First-principles data

(110) CsCl-type GdAl surface, film 7.6 angstroms in thickness
functional: r2SCAN+SOC
magnetic moment: 3.94 Bohr magnetons per atom

HgZn$_6$S$_5$Se$_2$ (R3m, no. 160)
functional: r2SCAN
cell parameter a: 3.897 Å
unit-cell parameter c: 67.84 Å

Rh$_6$Al$_6$Si$_2$Ge (R$\bar{3}$, no. 148)
functional: r2SCAN
calculated energy band gap: 0.00 eV

(010) In$_4$GaAs$_3$Sb$_2$ surface (Cm, no. 8), film 6.6 angstroms in thickness
functional: HSE06
electron affinity: 4.32 eV